{"compound": "KGaS2", "space_group": "C2/c", "method": "GGA-PBEsol", "volume per atom [A^3/atom]": 26}
{"compound": "LaHf2Zn3In6", "space_group": "C2/m", "method": "GGA-PBEsol", "volume per atom [A^3/atom]": 21}
{"compound": "Ir2Ag3", "space_group": "R-3m", "method": "HSE", "volume per atom [A^3/atom]": 16}
{"compound": "NbWMo2", "space_group": "F-43m", "method": "LAK", "volume per atom [A^3/atom]": 17}